| formula | symmetry | case | functional | remark | result |
|---|---|---|---|---|---|
| litharge (lead(II) oxide) | - | 2D sheet, 2 layers | DFT (LDA) | doubtful | hole conductivity effective mass (directional harmonic mean) 5.374 m_e |
| Ga1 In1 Se2 | R3m | - | r²SCAN+D3(BJ) | - | hole conductivity effective mass (directional harmonic mean) 0.200 m_e |
| CdI2-type magnesium iodide | - | - | r²SCAN+D3(BJ) | - | hole conductivity effective mass (directional harmonic mean) 0.750 m_e |
| Sn3Se4S2 | P-1 | - | r²SCAN+D3(BJ) | - | hole conductivity effective mass (directional harmonic mean) 0.895 m_e |
| S1 Se1 W1 | P3m1 | - | r²SCAN+D3(BJ) | - | hole conductivity effective mass (directional harmonic mean) 0.973 m_e |
| Cd4 S4 Se1 Zn1 | Cm | - | PW91 | - | hole conductivity effective mass (directional harmonic mean) 0.300 m_e; energy of mixing ΔE_mix (reference states: Cd4ZnS5 and Cd4ZnSe5, both in space group Cm) 3.049 meV atom⁻¹ |
| Ge1 Mg2 O8 Sn5 | Pm | - | DFT-PBEsol | - | hole conductivity effective mass (directional harmonic mean) 6.830 m_e |
| Cd1 Mg1 Se1 Te3 Zn2 | Pm | - | DFT (LDA) | - | hole conductivity effective mass (directional harmonic mean) 0.456 m_e |
| S4 Se2 W3 | Cm | - | PBE+D3(BJ) | - | hole conductivity effective mass (directional harmonic mean) 0.685 m_e |
| zinc-blende AlP | F-43m | - | WC | - | hole conductivity effective mass (directional harmonic mean) 0.335 m_e |
| As1 Cl1 Ge3 S2 Sn1 | Pm | - | DFT (LDA) | - | hole conductivity effective mass (directional harmonic mean) 0.676 m_e |
| Br1 Cl1 I2 Na12 O4 | I4/mmm | - | DFT-PBE | - | hole conductivity effective mass (directional harmonic mean) 1.439 m_e; energy of mixing ΔE_mix (reference states: Na6O2BrI and Na6O2ClI, both in space group P4/mmm) 0.268 meV atom⁻¹ |
| Ac4 Br3 Cl1 O4 | I4mm | - | DFT-PBEsol | - | hole conductivity effective mass (directional harmonic mean) 0.721 m_e; G_H 32.71 GPa; isotropic Young's modulus in the Voigt–Reuss–Hill (VRH) scheme 83.64 GPa; ω_max(Γ) of the simulation cell 481.7 cm-1; energy of mixing ΔE_mix (reference states: AcOCl and AcOBr, both in space group P4/nmm) 4.409 meV atom⁻¹; polycrystalline Poisson's ratio ν (Hill average) 0.278 |
| MgSnGe2O4 | Amm2 | - | DFT (LDA) | - | hole conductivity effective mass (directional harmonic mean) 1.105 m_e |
| alpha-ZrNI | Pmmn | sheet, 1 layer | DFT (LDA) | doubtful | hole conductivity effective mass (directional harmonic mean) 0.287 m_e |
| Mg1 Se2 Zn1 | R3m | - | DFT-PBEsol | - | hole conductivity effective mass (directional harmonic mean) 0.297 m_e; G_H 19.94 GPa; isotropic Young's modulus in the Voigt–Reuss–Hill (VRH) scheme 53.41 GPa; elastic tensor component C11 87.79 GPa; elastic tensor component C12 40.85 GPa |
| Ge1 O8 Si3 | C2 | - | SCAN | - | hole conductivity effective mass (directional harmonic mean) 2.414 m_e |
| rhombohedral bismuth selenide | - | 2D sheet, 2 layers | r²SCAN+D3(BJ) | - | hole conductivity effective mass (directional harmonic mean) 8.671 m_e |
| Al3 In3 N8 Y2 | R-3m | - | TPSS | - | hole conductivity effective mass (directional harmonic mean) 0.737 m_e |
| 3R-tungsten disulfide | R3m | 2D sheet, 2 layers | DFT-PBEsol | - | hole conductivity effective mass (directional harmonic mean) 1.014 m_e |
| Cs8Mg4Sb3AsI4 | P1 | - | DFT (LDA) | doubtful | hole conductivity effective mass (directional harmonic mean) 1.148 m_e |
| boron nitride (BN) | P-6m2 | 2D sheet, 1 layer | non-SCC DFTB+LJ (tight binding) | - | hole conductivity effective mass (directional harmonic mean) 0.651 m_e |
| Hf2 S8 Sn1 Ti1 | - | 2D sheet | vdW-DF-C09 | - | hole conductivity effective mass (directional harmonic mean) 0.348 m_e |
| In5GaAl2P8 | Fmm2 | - | revPBE+D3(BJ) | - | hole conductivity effective mass (directional harmonic mean) 0.226 m_e |